Calculated properties

Calculations on Ag$_2$BrCl (#123) with LDA (remark: doubtful: it includes the strain energy of another functional's geometry) yield an energy relative to the composition-weighted average of AgBr and AgCl in their Fm$\bar{3}$m forms of 8.850 meV atom⁻¹.
Calculations on Ag4Br3Cl (Pm-3m) with PBEsol yield an energy relative to the composition-weighted average of AgBr and AgCl in their Fm$\bar{3}$m forms of 4.442 meV atom⁻¹.